First-principles data

| formula | space group | method | zz component of the Cr electric-field-gradient tensor in its principal axis system [×10²¹ V/m²] | asymmetry parameter of the electric field gradient at Cr | magnitude of C_Q(Cr) [MHz] | position of the highest-frequency peak in the chromium NQR spectrum [MHz] | zz component of the Se electric-field-gradient tensor in its principal axis system [×10²¹ V/m²] | asymmetry parameter of the electric field gradient at Se |
|---|---|---|---|---|---|---|---|---|
| Cr2Se3 | R-3c | r2SCAN | 0.26 | 0.00 | 0.938 | 0.469 | -9.10 | 0.08 |